First-principles data

Q: What does ωB97M-V//PBE0-D3(BJ) give for the gas-phase reaction BH2F → BHF + H (remark: not checked against measurements)?
A: The bond dissociation enthalpy, ΔH_298 is 441.2 kJ/mol, the Gibbs free energy change of the reaction at 298 K and 1 bar is 405 kJ/mol, the Gibbs free energy change of the reaction at 500 K and 1 bar is 380 kJ/mol and the Gibbs free energy change of the reaction at 700 K and 1 bar is 354 kJ/mol.

Q: What does r2SCAN+rVV10 give for Zr(NMe2)4 adsorbed on bare amorphous InGaZnO4 (molecular adsorption, coverage 0.86 nm⁻²) (remark: not checked against measurements; partly dissociated, with a bond stretched by over 18%; one small patch, and a learned potential made the glass)?
A: The adsorption energy (negative if bound) is -4.43 eV.

Q: What does G0W0@r2SCAN + r2SCAN relaxation energies give for Ru on Al's site in wurtzite AlN [P63mc] (remark: less sure for a partly filled d or f shell; the host's gap may be too narrow; not converged with the cell's size; not checked against measurements)?
A: The (2+/+) double donor level above the valence band is 1.32 eV and the (+/0) donor level above the valence band is 3.16 eV.

Task: estimate the HSE06 hybrid DFT result for a zirconium-for-lanthanum substitution in hexagonal lanthana [P3̄m1, #164] (lowest-energy configuration for each charge state) (remark: not checked against measurements).
Answer: defect relaxation volume in charge state -1 at EF = E_VBM -0.8 Å³, relaxation volume for q = -1, EF at the CBM -1.6 Å³, ∂E^f/∂ε_biax, (001) plane, tensile ε > 0, q = -1, EF = VBM -15 meV/%, strain derivative of the defect formation energy for uniaxial stress along [100] (tensile strain positive), charge state -1, EF at the VBM, minimum over defect orientations -60 meV/% and formation energy change per unit tensile strain under [100] uniaxial stress, highest value over orientations, q = -1, EF at the valence band maximum 27 meV/%

Q: What does r2SCAN with semicore states give for an O atom (bonded to 4 In at 2.12 to 2.31 Å) in non-crystalline In₂O₃ (pristine, quenched model 1) (remark: such values missed their lab check; a learned potential made the glass)?
A: The NQCC C_Q for ¹⁷O is 3.47 MHz.

Task: estimate the PBE0-D3(BJ)//ωB97X-D3(BJ) result for the gas-phase silylation reaction SnCl₂ + SiH₄ → Sn(SiH₃)Cl + HCl (remark: not checked against measurements).
Answer: enthalpy of reaction at 298 K 125.8 kJ/mol

Task: estimate the r2SCAN+rVV10 result for the reaction [C2H3O2]* + MoOCl4 → Cl* + [C2H3O2]MoOCl3* at a full inhibitor layer of acetic acid (bound by AcOH → C2H3O2* + ½ H2; 5.6 per nm²) on clean TiN(100) (1.78 nm² surface unit cell) (remark: an unconfirmed saddle).
Answer: Mo–O distance between the reacting atoms in the transition state 2.98 Å, Cl–Ti distance between the reacting atoms in the transition state 2.50 Å, Mo–Cl distance between the reacting atoms in the transition state 2.46 Å and O–Ti distance between the reacting atoms in the transition state 2.36 Å

Task: estimate the HSE06 hybrid DFT result for a Si dangling bond (backed by two O and one Si) with added F near the interface of SiO2 on Si(111) (a-SiO₂ side of interface 1, d = 1.4 Å) (remark: one site in one model; the site was built around H, so may be tight; a lower structure may be missing; not checked against measurements).
Answer: defect binding energy (positive if binding is favorable) relative to F_i placed 7.5 Å inside the Si, with the Fermi energy at the VBM of Si 2.85 eV, energy required to move the bound F to an interstitial site 7.5 Å into the Si when the Fermi level lies at mid-gap of Si 3.97 eV and energy released on capture of an interstitial F atom from 7.5 Å inside the Si (EC − EF = 0 in Si) 4.02 eV

Q: What does rev-vdW-DF2//r2SCAN+rVV10 give for the reaction RuO4 → RuO3* + O* at a full inhibitor layer of hexanethiol (bound by HexSH → C6H13S* + ½ H2; 5.7 per nm²), less one molecule per cell, on clean Ru(0001) surface (1.57 nm² surface unit cell) (remark: not checked against measurements; an unconfirmed saddle; its electronic state is in doubt)?
A: The saddle-point energy relative to the isolated reactants is -3.58 eV, the activation energy Ea referenced to the adsorbed state is 0.04 eV and the change in transition-state energy on inhibition, inhibited minus uninhibited, most favourable site on each surface is 0.96 eV.

Q: What does r2SCAN+rVV10 give for a full inhibitor layer of trimethylamine (bound by NMe3 → C3H8N* + ½ H2) on clean Cu(111) surface (lateral cell area 1.48 nm², 2.7 molecules per square nanometre) (remark: this method missed its lab check on layers' densities and losses; the full layer is unfavourable at 200 °C and 100 Pa; this layer may not form)?
A: The average reaction energy per molecule is 0.08 eV and the reaction energy of putting back the most weakly held molecule is 0.30 eV.

Q: What does B2GP-PLYP-D3(BJ)//ωB97X-D3(BJ) give for the electron-induced loss of a singly charged bromine cation from gas-phase SiH₂Br₂ leaving neutral SiH₂Br and 2 free electrons (remark: not checked against measurements)?
A: The thermochemical threshold at 0 K is 15.55 eV.

Task: estimate the r2SCAN ΔSCF on r2SCAN+rVV10 geometries result for a C atom (bonded to 3 H, and to Ir of the surface) of intact adsorbed CH3 on clean Ir(111) surface (adsorbed at a surface density of 0.98 × 10¹⁴ per cm²) (remark: not checked against measurements).
Answer: EB(C 1s) + Φ(adsorbate-free surface) − EB(C 1s of C bonded to 4 H in gas-phase CH₄) -2.75 eV, initial-state component of the C 1s XPS chemical shift with respect to C coordinated by 4 H in gaseous CH₄, after addition of the adsorbate-free substrate's work function 1.17 eV and C 1s binding-energy shift due to final-state effects, relative to carbon bonded to 4 hydrogen atoms in gaseous CH₄, after adding the work function of the surface without adsorbates -3.92 eV

Q: What does rev-vdW-DF2 give for *CH₃CH₂I → *C₂H₅ + *I over Rh(111)?
A: The C-I bond length in the transition state (breaking bond) is 2.73 Å, the rigid-slab imaginary frequency at the first-order saddle point, given as a positive number is 306 cm⁻¹, the q_Bader(ads) at the TS is 0.12 e and the zero-point vibrational energy correction to the forward reaction barrier is -0.08 eV.

Task: estimate the r2SCAN meta-GGA result for C segregated to the coincidence interface between Ru(0001) and Si-terminated 3C-SiC(111) (1 solute per 0.76 nm², 4:3 surface unit cell match, twist angle 30°, SiC strain 1.4% and 1.4%) (remark: this method missed its lab check; an idealized interface, with no sites tried inside the SiC; includes a transfer of charge that parted faces wouldn't have).
Answer: change in ideal work of separation per segregant atom, Rice-Wang thermodynamic model, segregant on the SiC fracture surface (negative if embrittling) -0.27 eV and solute-induced change in the work of separation per unit area, with the solute left on the SiC fracture surface -0.06 J/m^2

Q: What does r2SCAN meta-GGA give for an O atom (bonded to 3 In and 1 Ga; 2.94 Å from the defect) at an O vacancy (charge 0; the missing O was bonded to 3 In and 1 Zn; nearest metals In at 1.7 Å, In at 2.1 Å, Zn at 2.3 Å, In at 2.4 Å and Zn at 3.3 Å) in amorphous oxide with a metal composition of In:Ga:Zn = 4:1:1 (remark: not checked against measurements; a learned potential made the glass; it may ionize in a larger cell; with the core hole its sign may differ)?
A: The O 1s binding energy shift in the initial-state approximation, relative to the O mean in the pristine film is 0.22 eV and the O 1s BE shift (initial state only, same atom, defective minus pristine) is 0.07 eV.

Q: What does one-shot HSE06 on r2SCAN+rVV10 orbitals and geometries give for a free-standing (1̄11) slab of monoclinic (P21/c) Hf₀.₅Zr₀.₅O₂ with 6 cation layers (Hf and Zr in alternate planes, bare, doped with 1 La for Hf and 1 interstitial H per 44 Å² cell, dopants in the middle layers) (remark: not checked against measurements; the k-mesh can miss a band edge)?
A: The IP (surface with the higher vacuum level) is 7.58 eV, the IP (surface with the lower vacuum level) is 6.92 eV, the electron affinity of the surface with the higher vacuum level is 3.01 eV, the electron affinity χ at the face with the lower vacuum level is 2.35 eV and the calculated VBM–CBM gap (counting any surface states) is 4.57 eV.

Task: estimate the rev-vdW-DF2 result for the CH₂NH/Mo(110) adsorption system (remark: this method missed its lab check on binding energies).
Answer: adsorption free energy in the harmonic approximation at 200 °C and 10 Pa -1.37 eV, adsorption free energy in the harmonic approximation at 300 °C and 10 Pa -1.10 eV and adsorption free energy in the harmonic approximation at 400 °C and 10 Pa -0.84 eV

Task: estimate the r2SCAN meta-GGA result for a carbon-for-oxygen substitution paired with interstitial hydrogen in quartz (silica) [P3₂21, #154] (charge -1, C1 symmetry, atom: the defect's H, with 1 C as neighbours).
Answer: Einstein frequency along the stiffest axis (all other atoms fixed) 3075 cm⁻¹, Einstein wavenumber along the intermediate principal axis (all other atoms fixed) 923 cm⁻¹ and lowest principal Einstein frequency of the atom with the rest of the lattice held fixed 417 cm⁻¹

Task: estimate the RPBE on rescaled rev-vdW-DF2 geometries result for the Si_Co defect at a site 4.0 Å under the (0001) surface of ferromagnetically ordered Co (remark: the same calculation in rev-vdW-DF2 missed its lab check on pure metals).
Answer: E_sub (Si from Si(s), Co to FM Co(s)) -0.84 eV

Task: estimate the RPBE//rev-vdW-DF2 result for the reaction Al(C2H5)3* → Al(C2H5)2* + C2H5* on Al-terminated θ-CuAl2(001) precovered with 1.1 dmap per nm² (1.83 nm² cell, dmap: 1-dimethylamino-2-propoxide) (remark: the saddle has no imaginary mode on a rigid slab; the saddle is mainly another motion than the bond's breaking).
Answer: transition-state energy relative to the gas-phase reactant 0.48 eV

Q: What does DD-r2SCAN give for interstitial fluorine in monoclinic zirconium dioxide [P2₁/c, #14] (total magnetic moment 1 μB for q = 0 and 0 μB for q = -1, metastable configuration at q = 0) (remark: the host also self-traps holes; from an extrapolated curve; such barriers missed their lab check, and real ones can be far lower)?
A: The Eb,p (classical, CC diagram, q = -1 before capture) is 0.01 eV.

Q: What does r2SCAN meta-GGA give for cobalt disilicide (CoSi₂) [Fm3̄m, #225] (CaF2-type, tensile loading along [111] at a fixed hydrostatic tensile stress of 2 GPa, remaining stresses relaxed, σ and ε referenced to the hydrostatic state) (remark: the structure may change to another form before the highest stress; past the first instability in r2SCAN)?
A: The minimum phonon frequency over q-points commensurate with a small supercell at a tensile strain of 25% (excluding acoustic modes at Γ, imaginary given as negative) is -1.35 THz and the minimum phonon frequency over q-points commensurate with a small supercell at a tensile strain of 30% (excluding acoustic modes at Γ, imaginary given as negative) is -3.58 THz.

Q: What does r2SCAN meta-GGA give for a Ga atom (bonded to 4 O; 3.46 Å from the defect) at an O vacancy (charge 0; the missing O was bonded to 1 In and 2 Ga; nearest metals Ga at 1.5 Å, In at 1.9 Å, Ga at 2.4 Å, Ga at 2.7 Å and Ga at 3.5 Å) in a-InGaO (In:Ga = 3:1) (remark: not checked against measurements; a learned potential made the glass; with the core hole its sign may differ)?
A: The Ga 1s binding energy shift in the initial-state approximation, relative to the Ga mean in the pristine film is 0.06 eV and the Ga 1s BE shift (initial state only, same atom, defective minus pristine) is -0.03 eV.

Q: What does PBE0-D3(BJ)//ωB97X-D3(BJ) give for e + TiF(NH₃) → NH₃ + TiF+ + 2e (dissociative ionization, gas phase) (remark: not checked against measurements; a ground state's spin is unsure)?
A: The thermochemical threshold at 0 K is 7.98 eV.